Computed values

| compound | space group | case | functional | remark | result |
|---|---|---|---|---|---|
| Y3C2 | R-3m | - | LDA | without LO-TO splitting | top optical phonon 530 cm⁻¹ |
| Sc3N2 | P-3m1, #164 | (0001) in-plane biaxial strain of +1.5% | r²SCAN | without LO-TO splitting | top optical phonon 525 cm⁻¹ |
| Ga2SnSi3O11 | P1 | - | HSE06+D3(BJ) | - | volume 13.5 Å³ per atom |
| Ni2Co3Pd | P-6m2, #187 | (11-20) in-plane biaxial strain of -0.5% | HISS | doubtful: the run may have ended in a false, metastable or unconverged electronic or spin state | volume 13.2 Å³ per atom |